Calculated properties

ordered Mg0.5Cd0.25Zn0.25Se [R3m, No. 160] / DFT (LDA) / cell volume per atom 25 Å3/atom
W3Te4 [P63/m], +3% uniaxial strain along [1-100] / DFT (LDA) / DOS within ~0.4 eV of EF 0.568 states/eV per atom / strain energy per atom 5.681 meV/atom / uniaxial tensile stress (negative in compression) 2.478 GPa
Co6ZnGaSi4 [P6/mmm] / DFT-PBEsol (remark: without LO-TO splitting) / highest phonon wavenumber at q = 0 (without LO–TO splitting) 492 1/cm
LuAlB2O6 [R-3, No. 148] / PET-OMAD-S (machine-learned potential) / frequency of the lowest Γ-point optical mode (negative values denote imaginary frequencies) 148.3 1/cm / directionally averaged lattice thermal conductivity κL at room temperature 8.879 W/mK / κL perpendicular to c at room temperature 8.924 W/mK / c-axis component of the lattice thermal conductivity tensor at room temperature 8.790 W/mK / isotopically pure lattice thermal conductivity κ_pure at room temperature, averaged over x, y and z 8.940 W/mK